DFT results

r2SCAN gives orthorhombic C4 Hf5 O1 (Immm, No. 71) a density of 12.82 g/cm³, an average nearest-neighbor distance ⟨d_NN⟩ of 2.258 Å, an a-axis length of 3.276 Å, a cell length b of 4.602 Å and an avg. NN distance at the Hf site (6 neighbors) of 2.315 Å. r2SCAN predicts that TaMoAuAl5 (Pmm2) has a density of 8.140 g/cm³, an average nearest-neighbor distance ⟨d_NN⟩ of 2.668 Å, an a-axis length of 3.724 Å, a cell length b of 3.810 Å, a lattice parameter c of 8.755 Å and an avg. NN distance at the Ta site (12 neighbors) of 2.833 Å. PBEsol gives Ca8Te3SeH8 (C2/m) a density of 3.692 g/cm³, an average nearest-neighbor distance ⟨d_NN⟩ of 2.462 Å, an a-axis length of 10.95 Å, a cell length b of 10.95 Å, a lattice parameter c of 6.526 Å and a lattice angle β of the conventional cell of 114.7 °. PBEsol gives Au3AlSbAs (P21/m) a density of 11.56 g/cm³, an average nearest-neighbor distance ⟨d_NN⟩ of 2.642 Å, an a-axis length of 7.155 Å, a cell length b of 4.088 Å, a lattice parameter c of 8.288 Å and a lattice angle β of the conventional cell of 105.1 °. r2SCAN predicts that rhombohedral Fe1 Sb3 Te4 Y8 (R-3m, No. 166) has a density of 5.857 g/cm³, an average nearest-neighbor distance ⟨d_NN⟩ of 2.943 Å, an a-axis length of 8.634 Å, a lattice parameter c of 21.64 Å and an avg. NN distance at the Fe site (6 neighbors) of 2.744 Å. HSE06 predicts that orthorhombic gallium vanadate (Cmcm, No. 63) has a density of 4.413 g/cm³, an average nearest-neighbor distance ⟨d_NN⟩ of 1.741 Å, an a-axis length of 5.568 Å, a cell length b of 8.238 Å, a lattice parameter c of 6.060 Å and an avg. NN distance at the Ga site (6 neighbors) of 1.993 Å. rev-vdW-DF2 gives AuBi (Pmma) a density of 13.54 g/cm³, an average nearest-neighbor distance ⟨d_NN⟩ of 2.921 Å, an a-axis length of 5.962 Å, a cell length b of 4.248 Å and a mean first-shell distance at the Au site of 3.112 Å. r2SCAN gives monoclinic In3 Ni4 Pd3 (P2/m, No. 10) a density of 9.422 g/cm³, an average nearest-neighbor distance ⟨d_NN⟩ of 2.561 Å, an a-axis length of 5.218 Å, a cell length b of 3.798 Å, a lattice parameter c of 8.097 Å and a lattice angle β of the conventional cell of 99.30 °.